Simulation summary

formula  functional  modulus of rigidity [GPa]  tensile modulus [GPa]  Poisson's ratio ν  density ρ [g/cm3]  bulk modulus (K) [GPa]  universal anisotropy index A^U
calcioaravaipaite (Ca2PbAlF9)  r2SCAN+rVV10  33.7  87.0  0.29  4.79  68.7  0.65